Calculated properties

the reaction HCOOH* → COOH* + H* on Mo(321) by harmonic transition-state theory on RPBE//rev-vdW-DF2 → log10 k_fwd (s⁻¹) at 200 °C 9.2, log10 k_fwd (s⁻¹) at 300 °C 9.9, log10 k_fwd (s⁻¹) at 400 °C 10.3, log10(k_rev/s⁻¹) at 300 °C, per site at unit coverages 4.1, log₁₀ of the surface reaction probability per collision from the gas phase at 300 °C 0.0